{"formula": "perovskite SrZrO3:Sc,Ta (1 Sc_Zr + 1 Ta_Zr per 8 f.u.)", "case": "lowest arrangement found, stress-free, space group P-1, pseudocubic axes a ≤ b ≤ c", "xc": "PBEsol on r2SCAN+rVV10 geometries", "remark": "not checked against measurements", "average Born effective charge of Ta along the a axis [e]": 6.76, "average Ta Born charge Z* parallel to b [e]": 7.05, "mean Born effective charge Z*cc of Ta [e]": 7.19, "average Born effective charge of Sc along the a axis [e]": 4.51, "average Sc Born charge Z* parallel to b [e]": 4.61, "mean Born effective charge Z*cc of Sc [e]": 4.67}